Simulation summary

DFT-PBEsol run on Sn2NiCu2Ag3 in Pm finished: shortest distance from Ni to its first shell of neighbours = 2.620 Å, longest distance from Ni to its first shell of neighbours = 3.020 Å